DFT results

We ran DFT-LDA on AgLa3Y2 (No. 123) and found that its near-Fermi-level density of states (DOS, window half-width ≈ 0.2 eV) is 1.500 states/eV per atom. We ran WC on Ti3Ir2NiAl3 (No. 189) (+1.5% biaxial strain in the (0001) plane) and found that its near-Fermi-level density of states (DOS, window half-width ≈ 0.2 eV) is 0.424 states/eV per atom. When Cd5SSe3Te (No. 107) is calculated with DFT (r2SCAN), the near-Fermi-level density of states (DOS, window half-width ≈ 0.2 eV) is 0.086 states/eV per atom. When MoRu4Al3 (P4/mmm) is calculated with PBEsol+SOC, the near-Fermi-level density of states (DOS, window half-width ≈ 0.2 eV) is 0.417 states/eV per atom. When VRh2Cu (No. 40) is calculated with DFT (PBEsol), the near-Fermi-level density of states (DOS, window half-width ≈ 0.2 eV) is 0.519 states/eV per atom, the Hill-averaged shear modulus GH is 98.40 GPa, the E_Hill is 261.0 GPa, the Poisson's ratio (Voigt–Reuss–Hill average) is 0.326, the aggregate compressional wave velocity VP is 6.054 km/s and the aggregate shear-wave velocity VS is 3.076 km/s. When CaLaRuNi (No. 38) is calculated with hybrid DFT (HSE06), the near-Fermi-level density of states (DOS, window half-width ≈ 0.2 eV) is 0.461 states/eV per atom and the avg. Fermi velocity vF is 4.308 10⁵ m/s. When MgTiAuPt (No. 216) is calculated with AM05, the near-Fermi-level density of states (DOS, window half-width ≈ 0.2 eV) is 0.761 states/eV per atom and the avg. Fermi velocity vF is 4.104 10⁵ m/s. We ran r2SCAN+SOC on Ti2NbPd (No. 225) and found that its near-Fermi-level density of states (DOS, window half-width ≈ 0.2 eV) is 1.074 states/eV per atom and its avg. Fermi velocity vF is 2.722 10⁵ m/s.